DFT results

formula & system & functional & remark & result \\
\hline
amorphous In-Ga-Zn-O (In:Ga:Zn = 2:1:2) & O atom (neighbours Ga at 1.87 Å (which has 4 O), Zn at 2.10 Å (4 O), In at 2.26 Å (5 O), In at 2.30 Å (4 O); 2.08 Å from the defect) at an O vacancy (charge +1; the missing O was bonded to 2 In and 1 Ga; nearest metals In at 1.7 Å, In at 2.1 Å, Ga at 2.1 Å, Ga at 3.2 Å and Zn at 3.4 Å) & LAK on r2SCAN geometries & not checked against measurements; a learned potential made the glass; it may ionize in a larger cell; this form is never the stable one in HSE06 & ¹⁷O isotropic hyperfine coupling constant -69.4 MHz; principal ¹⁷O HFCC (smallest in magnitude) -58.6 MHz; ¹⁷O hyperfine tensor eigenvalue of second-largest magnitude -58.8 MHz; ¹⁷O hyperfine principal value (largest in magnitude) -90.9 MHz \\
wurtzite zinc(II) oxide & H at an interstitial site, charge +1, C3v symmetry, local vibrational mode: the highest of 3, mainly a stretch of O-H & r²SCAN & - & fractional contribution of the defect's hydrogen atom to the kinetic energy of the mode 0.94; modal KE fraction (O neighbour, 0.97 Å from defect H) 0.06; vibration angle of the defect's H atom with respect to the c-axis 0 degrees \\